Simulation summary

A vacancy–H defect pair (V_Te–H_i) in CdTe (charge -1, C2v symmetry, atom: the defect's H, with 2 Cd as neighbours) was studied in r2SCAN (remark: the cell may be too small), where its Cd-H-Cd angle equals 160 °.